Computed values

When the (100) SrIn2Al2 surface [Imm2, orthorhombic] (slab thickness = 4.7 Å) is calculated with PET-OMat-S (machine-learned potential), the surface energy is 0.58 J/m2.

We ran GGA-PBEsol on the (11-20) CuZnSe2 surface [R3m, rhombohedral] (slab thickness = 3.9 Å) and found that its surface energy is 0.44 J/m2.

We ran vdW-DF-C09 on the (11-20) ordered CdS0.4Se0.2Te0.4 surface [R3m, rhombohedral] (slab thickness = 4.3 Å) (remark: doubtful: it includes the strain energy of another functional's geometry) and found that its surface energy is 0.41 J/m2.

When the (010) MnFeP2 surface [Pmn21, orthorhombic] (slab thickness = 15.5 Å) is calculated with PET-OMat-S (machine-learned potential), the surface energy is 2.28 J/m2.

We ran LDA on the (110) AgCu surface [P4/nmm, tetragonal] (slab thickness = 7.9 Å) (remark: doubtful: it includes the strain energy of another functional's geometry) and found that its surface energy is 1.52 J/m2.

When the (010) surface of mohite (Cu2SnS3) (slab thickness = 11.3 Å) is calculated with LDA, the surface energy is 0.63 J/m2.

We ran GGA-PBEsol on the (11-20) CaInAlO4 surface [R3m, rhombohedral] (slab thickness = 8.5 Å) and found that its surface energy is 0.73 J/m2.

When the (11-20) Mg2NiZnSn2 surface [R3m, rhombohedral] (slab thickness = 6.5 Å) is calculated with GGA-PBEsol, the surface energy is 0.99 J/m2.

We ran RPBE on the (010) ordered NiGe0.5Si0.5 surface [Pmc21, orthorhombic] (slab thickness = 17.2 Å) (remark: doubtful: it includes the strain energy of another functional's geometry) and found that its surface energy is 1.84 J/m2.

We ran EAM (force field) on the (111) surface of Ta [Im-3m] (6.6 Å film) and found that its surface energy is 2.50 J/m2. When Ta (Im-3m) is measured, the mean surface energy is 2.5 J/m² (solid-vapor, at the melting point).

When the (010) TiNbSi2 surface [Cmmm, orthorhombic] (slab thickness = 9.0 Å) is calculated with WC (remark: doubtful: it includes the strain energy of another functional's geometry), the surface energy is 1.51 J/m2.

We ran SevenNet-l3i5 (machine-learned potential) on the (10-10) Ag2F surface [P-3m1, trigonal] (slab thickness = 12.5 Å) and found that its surface energy is 0.62 J/m2.